Computed values

| Crystal | Symmetry | Case | Method | Remark | Result |
|---|---|---|---|---|---|
| hexagonal 2H-MoTe2 (P63/mmc) with Mo sites 4.17% occupied by Nb (5.4×10²⁰ dopants/cm³) | - | bulk layered material, ordered neutral dopants, lattice constants fixed at pristine r2SCAN+rVV10 values, SOC neglected | LAK on r²SCAN+rVV10 geometries | not checked against measurements; the sampled k-points may miss some valleys | height of the valence-band maximum (VBM) above the Fermi energy 0.106 eV; E_C − E_F 1.023 eV |
| gaseous Ti(NH2)3(NMe2) | - | name: triamido(dimethylamido)titanium | binary-encounter-Bethe (BEB) theory on G0W0 levels//ωB97X-D3(BJ) | not checked against measurements | total electron impact ionisation cross-section at 10 eV 0.597 Å²; total electron impact ionisation cross-section at 12 eV 1.81 Å²; total electron impact ionisation cross-section at 15 eV 4.25 Å²; total electron impact ionisation cross-section at 20 eV 9.05 Å²; total electron impact ionisation cross-section at 30 eV 15.6 Å²; total electron impact ionisation cross-section at 50 eV 21.0 Å² |
| am-In2O3 | - | In atom (with a share of the trapped electrons; neighbours O at 2.13, 2.13, 2.21 and 2.27 Å; nearest metal In at 2.92 Å; 5.44 Å from the defect) at interstitial H (charge -1; as a hydroxyl; nearest metals In at 2.6 Å, In at 2.7 Å, In at 2.7 Å, In at 2.7 Å and In at 2.9 Å) | r²SCAN | not checked against measurements; a learned potential made the glass; it may ionize in a larger cell; metals trap two of the electrons, and in HSE06 such forms are almost never as stable as charge +1; without the cell's charged background, about 0.2 eV higher per unit of positive charge; with the core hole its sign may differ | In 1s binding energy shift in the initial-state approximation, relative to the In mean in the pristine film 0.21 eV; initial-state indium 1s core-electron binding energy minus that of the same atom without the defect -0.39 eV |
| (211) twin boundary in θ-CuAl2 with Mo at the Al site | - | with 2.71 solute atoms per square nanometre | PBEsol + Landauer transport | the same calculation in r2SCAN missed its lab check on pure metals' clean boundaries; may include another fault beside the boundary; may not be converged | solute contribution to the specific grain boundary resistance 0.356 fΩ m²; area-specific resistance 1.22 fΩ m²; 1 − T̄ (T̄ = mean electron transmission probability) 54.7 %; Landauer conductance per unit area 0.4474 ×10¹⁵ S/m² |
| MgZn3Se4 | P-43m | As on Se's site, an ordered alloy | r²SCAN with HSE06 band edges | a further charge may be stable; this method missed its lab check | minimum stable charge state -1 e |
| tetragonal ZrSiO4 | I41/amd, no. 141 | nearest-neighbor N(O)–Y(Zr) pair, charge 0, spin 1, about Cs symmetry, nucleus: O with 1 Si at 1.60 Å and 2 Zr at 2.14 to 2.28 Å, 2.7 Å from the atom with the most spin, mean of 2 alike | PBEsol on HSE06 geometries | - | isotropic ¹⁷O HFCC -1.04 MHz; uniaxial hyperfine constant b of the oxygen-17 nucleus (A∥ = a + 2b) -3.79 MHz; N↑ − N↓ in the atom's Voronoi cell 0.045 electrons |
| Rh(acac)(CO)2* → Rh(CO)2* + acac* on Rh(211)/CH3 (5.6 CH3 per nm²) | - | 1.78 nm² cell, acac: acetylacetonate | optB88-vdW//rev-vdW-DF2 | the same calculation in rev-vdW-DF2 missed its lab check on clean surfaces' barriers | E_TS − E_IS, with the adsorbed reactant as initial state 0.27 eV; E_TS relative to the gas-phase reactant -2.06 eV; ΔE_a,app (covered − clean), with gas-phase reference states 1.66 eV |
| NbP | I41md | free-standing 0.66 nm thick (112) film, 6 atomic layers, unlike faces with the top one Nb-terminated, with 3.4 F atoms/nm² adsorbed in an ordered layer on the top face, 300 K, current along [1-10] | PBEsol + non-self-consistent spin-orbit coupling on rescaled r²SCAN geometries | not checked against measurements; functionals differ widely on its moments | width-normalized ballistic conductance at ΔE_F = -0.2 eV 1.55 G₀/nm; width-normalized ballistic conductance at ΔE_F = -0.1 eV 2.12 G₀/nm; width-normalized ballistic conductance at ΔE_F = +0.1 eV 3.86 G₀/nm; width-normalized ballistic conductance at ΔE_F = +0.2 eV 3.39 G₀/nm |
| Mo3Si | Pm-3n | free-standing 0.18 nm thick (100) film, 1 atomic layer, both faces Mo/Si-terminated, 300 K, current along the more conductive in-plane <100> axis | PBEsol on rescaled r²SCAN geometries | not checked against measurements; partly reconstructed from the ideal cut; functionals differ widely on its moments; very sensitive to the Fermi level | width-normalized ballistic conductance at ΔE_F = -0.2 eV 3.37 G₀/nm; width-normalized ballistic conductance at ΔE_F = -0.1 eV 2.07 G₀/nm; width-normalized ballistic conductance at ΔE_F = +0.1 eV 1.91 G₀/nm; width-normalized ballistic conductance at ΔE_F = +0.2 eV 3.60 G₀/nm |
| wurtzite ZnO | - | nearest-neighbor Cu(Zn)–Si(Zn) pair, charge +2, spin 1/2, about C1 symmetry, nucleus: Cu with 3 O at 1.88 to 1.89 Å, part of the defect and with the most spin | PBEsol on HSE06 geometries | not checked against measurements | C_Q(⁶³Cu) 40.8 MHz |
| aqueous [Ti(C2H3O2)2(OH)3]⁻ | - | distorted octahedral, singlet, ligand bound by 3 carboxyl O; ligand, in any protonation state: acetate | ωB97M-V/SMD//B3LYP-D4 with no outer waters | - | IAO net charge q(Ti) 1.48 e; mean intrinsic atomic orbital charge per acetate ligand -0.62 e; mean partial charge per coordinated hydroxide in the intrinsic atomic orbital basis -0.41 e; intrinsic atomic orbital (IAO) charge of the most positive hydrogen 0.406 e |
| gas-phase dissociative ionization e⁻ + CoCp(C2Me2) → CoCp⁺ + MeC≡CMe + 2 e⁻ | - | C2Me2: 2-butyne | PBE0-D3(BJ)//ωB97X-D3(BJ) | not checked against measurements; a ground state's spin is unsure | thermochemical onset at 0 K 8.74 eV |
| diamond cubic Si | Fd-3m, no. 227 | nearest-neighbor Zn(Si)–Li(i) pair, charge 0, spin 1/2, about C1 symmetry, nucleus: Si with 3 Si at 2.33 to 2.37 Å, 1 Zn at 2.50 Å and 1 Li at 2.68 Å, with the most spin | HSE | probably depends on the cell's size; the isotropic part lacks core polarization | smallest-magnitude principal value of the ²⁹Si hyperfine tensor -46.7 MHz; middle principal silicon-29 HFC value by magnitude -47.7 MHz; ²⁹Si A-tensor eigenvalue of greatest magnitude -126 MHz |
| Ta2O5 in non-crystalline form | - | one Ne atom, lowest-energy site in one cell, centered 3.07 Å from the nearest atom of the pristine glass, shortest contact Ne–O 3.07 Å | rev-vdW-DF2 on r²SCAN+rVV10 geometries | not checked against measurements; a learned potential made the glass | solution energy (relative to the free gas, negative if bound) -0.14 eV |
| surface reaction Hf(CH2)(CH3)_ads → Hf(CH3)_ads + CH2_ads at the Hf/N-terminated (100) surface of HfN | - | - | optB88-vdW//rev-vdW-DF2 | the same calculation in rev-vdW-DF2 missed its lab check | E_TS − E_IS, with the adsorbed reactant as initial state 1.56 eV |
| excess bromine atom in a-Ti42Si8N50 | - | averaged over supercells, no ZPE correction | r²SCAN | not checked against measurements; the glass itself settled at a site, which makes this unsure; a most stable site has a host atom moved to another place, and a lower one may have been missed; an unconverged hop may be higher; leaves out a cell with no converged saddle; for H in metallic glasses such barriers are mostly above the measured ones; a learned potential made the glass | E_a for diffusion 4.88 eV |